CCSD(T)//PBE0-D3(BJ) gives the gas-phase reaction CH2Br2 → CHBr2 + H a DH_298 (bond dissociation enthalpy) of 407.5 kJ mol⁻¹.

ωB97M-V//PBE0-D3(BJ) gives the gas-phase reaction Al(allyl)3 → Al(allyl)2 + allyl (remark: not checked against measurements) a DH_298 (bond dissociation enthalpy) of 276.1 kJ mol⁻¹, a reaction Gibbs free energy at 298 K and 1 bar of 223 kJ mol⁻¹, a reaction Gibbs free energy at 500 K and 1 bar of 185 kJ mol⁻¹ and a reaction Gibbs free energy at 700 K and 1 bar of 147 kJ mol⁻¹.